{"compound": "AuAg", "space_group": "Pmmn, no. 59", "system": "(010) surface, 8.1 Å thick film", "method": "GGA-PBEsol", "avg. NN distance rNN [Å]": 2.836, "geometric slab thickness excluding atomic radii [Å]": 6.056, "minimum distance between any two atoms [Å]": 2.831}
{"compound": "TiIrSi2", "space_group": "P21/m, no. 11", "system": "(010) surface, 6.0 Å thick film", "method": "GGA-PBEsol", "avg. NN distance rNN [Å]": 2.410, "geometric slab thickness excluding atomic radii [Å]": 4.338, "minimum distance between any two atoms [Å]": 2.265}
{"compound": "KHgSb", "space_group": "P63/mmc, no. 194", "system": "(11-20) surface, 7.2 Å thick film", "method": "GGA-PBEsol", "avg. NN distance rNN [Å]": 2.956, "geometric slab thickness excluding atomic radii [Å]": 5.335, "minimum distance between any two atoms [Å]": 2.679}
{"compound": "delta-WN", "space_group": "P-6m2", "system": "(11-20) surface, 7.1 Å film", "method": "GGA-PBEsol", "avg. NN distance rNN [Å]": 2.123, "geometric slab thickness excluding atomic radii [Å]": 5.551, "minimum distance between any two atoms [Å]": 2.083}
{"compound": "ordered BiBr0.5ClI1.5", "system": "nanosheet", "method": "GGA-PBE", "avg. NN distance rNN [Å]": 2.895, "thickness between the outermost atoms [Å]": 3.861, "cell parameter a [Å]": 7.453, "lattice constant b [Å]": 7.508, "average bond length from Br to its 2 closest atoms [Å]": 2.916, "average bond length from Cl to its 2 closest atoms [Å]": 2.777}
{"compound": "Hg2ZnSTe2", "space_group": "Imm2, no. 44", "system": "(010) surface, 6.6 Å thick film", "method": "GGA-PBEsol", "avg. NN distance rNN [Å]": 2.575, "geometric slab thickness excluding atomic radii [Å]": 4.989, "minimum distance between any two atoms [Å]": 2.379}
{"compound": "BiSb3Te6", "space_group": "Cm, no. 8", "system": "nanosheet, 2 monolayers", "method": "PBE+D3(BJ)", "avg. NN distance rNN [Å]": 3.027, "thickness between the outermost atoms [Å]": 17.53, "average layer spacing d_avg [Å]": 10.08}
{"compound": "HfZr2CN2", "space_group": "Immm", "system": "(001) surface, 19.6 Å film", "method": "GGA-PBE", "avg. NN distance rNN [Å]": 2.253, "geometric slab thickness excluding atomic radii [Å]": 17.76, "minimum distance between any two atoms [Å]": 2.160}
{"compound": "brezinaite (Cr3S4)", "space_group": "C2/m, no. 12", "system": "(001) surface, 5.4 Å thick film", "method": "GGA-PBE", "avg. NN distance rNN [Å]": 2.188, "geometric slab thickness excluding atomic radii [Å]": 4.298, "minimum distance between any two atoms [Å]": 2.129}
{"compound": "RuIr", "space_group": "R-3m, no. 166", "system": "(10-11) surface, 9.4 Å thick film", "method": "GGA-PBE", "avg. NN distance rNN [Å]": 2.626, "geometric slab thickness excluding atomic radii [Å]": 8.527, "minimum distance between any two atoms [Å]": 2.579}
{"compound": "SiSSe", "space_group": "P3m1, no. 156", "system": "nanosheet, 1-layer-thick film", "method": "r²SCAN+D3(BJ)", "avg. NN distance rNN [Å]": 2.369, "thickness between the outermost atoms [Å]": 2.732, "cell parameter a [Å]": 3.380}
{"compound": "MoAlB MAB phase", "space_group": "Cmcm, no. 63", "system": "(001) surface, 4.6 Å thick film", "method": "r²SCAN", "avg. NN distance rNN [Å]": 2.136, "geometric slab thickness excluding atomic radii [Å]": 3.200, "minimum distance between any two atoms [Å]": 1.746}
{"compound": "Fe3Ni2", "space_group": "R-3m", "system": "(0001) surface, 4.1 Å film", "method": "GGA-PBE", "avg. NN distance rNN [Å]": 2.351, "geometric slab thickness excluding atomic radii [Å]": 2.756, "minimum distance between any two atoms [Å]": 2.310}
{"compound": "PdAu", "space_group": "R-3m", "system": "(11-20) surface, 5.7 Å film", "method": "GGA-PBE", "avg. NN distance rNN [Å]": 2.772, "geometric slab thickness excluding atomic radii [Å]": 4.193, "minimum distance between any two atoms [Å]": 2.753}
{"compound": "alpha-vanadium pentoxide", "space_group": "Pmmn, no. 59", "system": "(010) surface, 11.5 Å thick film", "method": "GGA-PBEsol", "avg. NN distance rNN [Å]": 1.691, "geometric slab thickness excluding atomic radii [Å]": 10.14, "minimum distance between any two atoms [Å]": 1.578}
{"compound": "RuFe", "space_group": "Pm-3m, no. 221", "system": "(110) surface, 6.3 Å thick film", "method": "GGA-PBE", "avg. NN distance rNN [Å]": 2.519, "geometric slab thickness excluding atomic radii [Å]": 4.345, "minimum distance between any two atoms [Å]": 2.470}